## YAgPd6O8 (Pm-3, no. 200), neutral hydrogen interstitial (H_i), 32 atoms per supercell, pure elements as reference
PBEsol results
E_form: 0.51 eV

## Eu2PI (R-3m, no. 166), neutral iodine vacancy (V_I), 28 atoms per supercell, pure elements as reference
r²SCAN results
E_form: 3.95 eV

## Ti2VCN2 (I4mm, no. 107), neutral vanadium vacancy (Vac_V), 30 atoms per supercell, pure elements as reference
PBEsol results
E_form: 2.62 eV

## Pd2AgSe4 (Fd-3m), neutral Ag-on-Pd antisite, 56-atom cell, from the pure elements
PBEsol results
E_form: 1.15 eV

## Zr2Pd2Cu2GaAl (P-4m2, no. 115), neutral gallium-on-aluminum antisite (Ga_Al), 32 atoms per supercell, pure elements as reference
optPBE-vdW results
remark: doubtful: it includes the strain energy of another functional's geometry
E_form: 0.31 eV

## Sb2SSeI2 (Pm, no. 6), neutral selenium-on-iodine antisite (Se_I) (3-fold site), 24 atoms per supercell, pure elements as reference
rVV10 results
E_form: 1.34 eV

## CaYPd8B2 (P-31m, no. 162), neutral boron vacancy (V_B), 36 atoms per supercell, pure elements as reference
HSE06 results
remark: doubtful: it includes the strain energy of another functional's geometry
E_form: 1.02 eV

## ScCoGa3 (Pm-3m, no. 221), neutral scandium-on-gallium antisite (Sc_Ga) (14-fold site), 30 atoms per supercell, pure elements as reference
PBEsol results
E_form: -0.16 eV

## In2Al3P2As3 (C2), neutral P interstitial, 30-atom cell, from the pure elements
GAM results
remark: doubtful: it includes the strain energy of another functional's geometry
E_form: 3.06 eV

## VPt2SSe5, neutral platinum vacancy (Vac_Pt) (next to 6 Se) in a sheet, 27 atoms per supercell, pure elements as reference
PBEsol results
E_form: 2.08 eV

## Mg2VIn3S8 (R-3m, no. 166), neutral magnesium self-interstitial (Mg_i), 28 atoms per supercell, pure elements as reference
MACE-MPA-0 (machine-learned potential) results
E_form: -0.80 eV

## MgCd2ZnSe4 (Pm, no. 6), neutral selenium vacancy (V_Se) (next to 1 Cd, 1 Mg and 2 Zn), 32 atoms per supercell, pure elements as reference
r²SCAN results
E_form: 3.62 eV

## MoPd6Zn (P4/mmm, no. 123), neutral boron interstitial (B_i), 32 atoms per supercell, pure elements as reference
r²SCAN+SOC results
remark: doubtful: it includes the strain energy of another functional's geometry
E_form: 0.25 eV

## GaAl5As5Sb (P3m1, no. 156), neutral arsenic vacancy (V_As) (site 2 of 5), 48 atoms per supercell, pure elements as reference
MACE-MPA-0 (machine-learned potential) results
E_form: 2.79 eV

## K2Mo3As3 (P-6m2), neutral H interstitial, 32-atom cell, from the pure elements
GAM results
remark: doubtful: it includes the strain energy of another functional's geometry
E_form: -0.56 eV

## Rb2TeO2F4 (I4/m, no. 87), neutral rubidium vacancy (V_Rb), 36 atoms per supercell, pure elements as reference
MS0 results
remark: doubtful: it includes the strain energy of another functional's geometry
E_form: 6.09 eV